La4PdPt3Si4 (C2)
functional: MACE-MPA-0 (machine-learned potential)
formation energy: -1.10 eV atom⁻¹

SrCaCo4Ga3B (No. 5)
functional: DFT-PBEsol
formation energy: -0.24 eV atom⁻¹

Ge3Si2C (No. 119)
functional: MACE-MPA-0 (machine-learned potential)
formation energy: 0.34 eV atom⁻¹

NaAcTe2 (No. 166)
functional: DFT-HSE06
formation energy: -1.62 eV atom⁻¹

AuAg (No. 51)
functional: DFT-HSE06
remark: doubtful: it includes the strain energy of another functional's geometry
formation energy: -0.05 eV atom⁻¹
experimental value: Ag0.5Au0.5 (alloy, Fm-3m): formation enthalpy -0.95 kcal/mol (solid solution)

In4AlGaAs4Sb2 (C2/m)
functional: DFT-r2SCAN
formation energy: -0.10 eV atom⁻¹

Magnéli phase Ti8O15
functional: DFT-PBEsol
remark: doubtful
formation energy: -3.10 eV atom⁻¹
experimental value: formation enthalpy -7105 kJ/mol, or -3.2017 eV/atom (298 K)

Pb3Sn2SSe4 (No. 139)
functional: MACE-MPA-0 (machine-learned potential)
formation energy: -0.51 eV atom⁻¹

Fe4Al3 (No. 139)
functional: r2SCAN-L
remark: doubtful: it includes the strain energy of another functional's geometry
formation energy: -0.25 eV atom⁻¹

Ti5WRu4 (No. 123)
functional: PET-OMAD-S (machine-learned potential)
formation energy: -0.59 eV atom⁻¹

Cd2SiGePAs3 (No. 1)
functional: DFT-HSE06
formation energy: -0.19 eV atom⁻¹

TaW2Mo (No. 71)
functional: r2SCAN+SOC
formation energy: -0.12 eV atom⁻¹